amorphous Al82Zr18 oxide by r2SCAN+rVV10 (remark: a learned potential made the glass) => mass density ρ_m 3.77 g/cm³
amorphous SnO2–In2O3–Al2O3–Ga2O3 (50.7 mol% SnO2, 23.1 mol% In2O3, 20.1 mol% Al2O3, 6 mol% Ga2O3) by r2SCAN+rVV10 (remark: a learned potential made the glass) => dens. 5.851 g/cm³, Young modulus 130.641 GPa, avg. CN of cations 5.365, mean bond length ⟨d⟩ 2.026 angstrom, energy of formation ΔE_f -2.151 eV atom⁻¹
amorphous Ga17Te77Se6 (at.%) by r2SCAN+rVV10 (remark: a learned potential made the glass; this method failed its lab check; its conductivities tend to be low) => Allen-Feldman thermal conductivity at 100 K 0.124 W/m·K, Allen-Feldman thermal conductivity at 150 K 0.128 W/m·K, Allen-Feldman thermal conductivity at 200 K 0.130 W/m·K, Allen-Feldman thermal conductivity at 250 K 0.130 W/m·K, Allen-Feldman thermal conductivity at 400 K 0.131 W/m·K, Allen-Feldman thermal conductivity at 500 K 0.131 W/m·K
amorphous Si68B20Al12 oxide by r2SCAN+rVV10 (remark: a learned potential made the glass) => dens. 2.172 g/cm³, Young modulus 57.273 GPa, avg. CN of cations 3.802, mean bond length ⟨d⟩ 1.595 angstrom, energy of formation ΔE_f -2.894 eV atom⁻¹
amorphous As14Sb16Se70 (at.%) by r2SCAN+rVV10 (remark: a learned potential made the glass; this method failed its lab check; its conductivities tend to be low) => Allen-Feldman thermal conductivity at 300 K 0.145 W/m·K, thermal diffusivity coefficient at 300 K 0.108 mm²/s
amorphous Sb36Te39Se25 by r2SCAN+rVV10 (remark: a learned potential made the glass) => mass density ρ_m 5.61 g/cm³
amorphous SnO2–Ga2O3–ZnO (65 mol% SnO2, 25 mol% Ga2O3, 10 mol% ZnO) by r2SCAN with HSE06's shift (remark: a learned potential made the glass) => refractive index at 633 nm 2.033
amorphous Fe73Co15Ta12 by r²SCAN (remark: a learned potential made the glass; some cells are partly ordered; this method failed its lab check) => lattice thermal conductivity κ_L at 300 K 0.72 W/m·K
amorphous N57.14Si42.86, Na in an interstitial position, average over sites, Fermi level at the valence band maximum, chemical potential of Na set to bcc metal by r²SCAN (remark: the same calculation in HSE06 failed its lab check in oxides; a learned potential made the glass) => defect formation energy E_f in the +1 charge state -1.60 eV, defect formation energy E_f in the 0 charge state 0.51 eV
amorphous Al2O3–SrO (58.7 mol% Al2O3, 41.3 mol% SrO) by r2SCAN+rVV10 (remark: a learned potential made the glass; this method failed its lab check; its conductivities tend to be low) => Allen-Feldman thermal conductivity at 100 K 0.441 W/m·K, Allen-Feldman thermal conductivity at 150 K 0.638 W/m·K, Allen-Feldman thermal conductivity at 200 K 0.781 W/m·K, Allen-Feldman thermal conductivity at 250 K 0.883 W/m·K, Allen-Feldman thermal conductivity at 400 K 1.05 W/m·K, Allen-Feldman thermal conductivity at 500 K 1.11 W/m·K
amorphous ZnO–SnO2–WO3 (70 mol% ZnO, 21 mol% SnO2, 9 mol% WO3) by r²SCAN (remark: a learned potential made the glass) => static k value 15.085
amorphous In2O3–MgO (65.3 mol% In2O3, 34.7 mol% MgO) by r2SCAN+rVV10 (remark: a learned potential made the glass; this method failed its lab check; its conductivities tend to be low) => Allen-Feldman thermal conductivity at 100 K 0.436 W/m·K, Allen-Feldman thermal conductivity at 150 K 0.584 W/m·K, Allen-Feldman thermal conductivity at 200 K 0.688 W/m·K, Allen-Feldman thermal conductivity at 250 K 0.760 W/m·K, Allen-Feldman thermal conductivity at 400 K 0.866 W/m·K, Allen-Feldman thermal conductivity at 500 K 0.897 W/m·K
amorphous Al42Y32Hf26 oxynitride with 35% N by r2SCAN+rVV10 (remark: a learned potential made the glass; this method failed its lab check; its conductivities tend to be low) => Allen-Feldman thermal conductivity at 600 K 0.934 W/m·K
amorphous In2O3–HfO2–SiO2 (47.1 mol% In2O3, 27.9 mol% HfO2, 25 mol% SiO2) by r2SCAN+rVV10 (remark: a learned potential made the glass) => harmonic specific heat at 500 K 0.425 J/g·K, harmonic specific heat at 600 K 0.440 J/g·K
amorphous As50Se50 by r2SCAN+rVV10 (remark: a learned potential made the glass; this method failed its lab check; its conductivities tend to be low) => Allen-Feldman thermal conductivity at 100 K 0.133 W/m·K, Allen-Feldman thermal conductivity at 150 K 0.142 W/m·K, Allen-Feldman thermal conductivity at 200 K 0.146 W/m·K, Allen-Feldman thermal conductivity at 250 K 0.148 W/m·K, Allen-Feldman thermal conductivity at 400 K 0.150 W/m·K, Allen-Feldman thermal conductivity at 500 K 0.151 W/m·K
amorphous Ta2O5–ZrO2–BaO (42.9 mol% Ta2O5, 45.7 mol% ZrO2, 11.4 mol% BaO) by r2SCAN+rVV10 (remark: a learned potential made the glass) => harmonic specific heat at 100 K 0.139 J/g·K, harmonic specific heat at 150 K 0.206 J/g·K, harmonic specific heat at 200 K 0.258 J/g·K, harmonic specific heat at 250 K 0.297 J/g·K, harmonic specific heat at 300 K 0.326 J/g·K, harmonic specific heat at 400 K 0.364 J/g·K